Computed values

Q: What does HSE06+D3 give for ordered RbCuTe0.5S0.5 in Pmma?
A: The calculated smallest direct band-gap energy Eg,dir is 1.89 eV, the bandgap calculated with spin–orbit coupling (SOC) is 1.72 eV and the theoretical density is 5.29 g/cm^3.

Task: estimate the r2SCAN, with a core hole result for CsScTe2 in R-3m (element: Sc).
Answer: mean EB(Sc 2p3/2) with the core hole included 399.95 eV and maximum Sc 2p3/2 BE difference between sites 0.00 eV